Formula & Space group & System & Method & Remark & Electron band mass [m0] & measured \\
\hline
Ba2Sc3GaO8 & P3 & - & PBEsol & - & 0.49 & - \\
MgCd$_{5}$S$_{6}$ & C222, no. 21 & - & LDA & - & 0.14 & - \\
Sr2TeSe2 & I4/mmm & at 2 GPa & LAK & - & 0.34 & - \\
ZnPbSeTe & P3m1, no. 156 & - & PBEsol+D3(BJ) & - & 0.42 & - \\
NaHCl$_{2}$ & Pnnm, no. 58 & +4.5% axial strain in the [010] direction & PBEsol & - & 0.42 & - \\
cubic double perovskite Sr$_{2}$AlNbO$_{6}$ & - & (111) biaxial strain, ε = +1.5% & HISS & doubtful: the result may have an error that comes from the set-up or the analysis & 0.89 & - \\
beta-cristobalite SiO$_{2}$ & I$\bar{4}$2d, no. 122 & - & GLLB-SC & - & 0.60 & SiO2 (amorphous): electron mass = 0.5 m_e (film, tunnelling effective mass, thermally grown thin oxide, Fowler-Nordheim tunnelling) \\
SnCd$_{4}$Te$_{5}$ & R3m, no. 160 & - & r2SCAN & - & 0.17 & - \\
FeSbSe & P2$_{1}$/c, no. 14 & (001) biaxial strain, ε = +2.4% & r2SCAN & - & 1.90 & - \\
HgZnSe$_{2}$ & Pmc2$_{1}$, no. 26 & - & r2SCAN & - & 0.05 & - \\
SrAg$_{2}$GeS$_{3}$Se & P2, no. 3 & - & PBEsol+D3 & - & 0.22 & - \\
PbSi$_{4}$C$_{5}$ & Cm, no. 8 & - & PBEsol & - & 0.31 & - \\
C$_{7}$H$_{5}$BrS$_{2}$ & P2$_{1}$, no. 4 & - & rVV10 & doubtful & 3.11 & - \\
Sr$_{3}$WO$_{6}$ & Fm$\bar{3}$m, no. 225 & at 3 GPa & PBEsol & - & 0.74 & - \\
Al$_{2}$Se$_{5}$ & C2/m, no. 12 & - & rVV10 & - & 0.23 & - \\
HgMg$_{4}$S$_{5}$ & I$\bar{4}$, no. 82 & +3% axial strain in the [110] direction & HSE06 & - & 0.28 & - \\